Calculated properties

crystal & space group & case & functional & result \\
\hline
RuCo4Ni2 & I4mm & neutral Ru vacancy, 35-atom cell & GGA-PBEsol & density of states within about 0.4 eV of the Fermi level 1.342 states/eV per atom; spin polarisation near the Fermi level -42.44 %; net spin moment of the cell 37.16 μB; largest spin moment on one atom 1.725 μB \\
TiBi2 & Fddd & (100) surface, 5.7 Å film & r²SCAN & mean distance to the nearest neighbour 2.796 Å; distance between the film's outermost nuclei 4.837 Å; shortest distance between two atoms 2.605 Å \\